DFT results

## trigonal La3Cu2Au [P-3m1, trigonal]
r2SCAN results
ε2^inter(0.5 eV): 42
ε2^inter(0.75 eV): 29
ε2^inter(1 eV): 22
ε2^inter(1.25 eV): 18
ε2^inter(1.5 eV): 13
ε2^inter(2 eV): 15

## NiNTe [P21/c]
r²SCAN+rVV10 results
ε2^inter(3 eV): 3.0
ε2^inter(5 eV): 5.3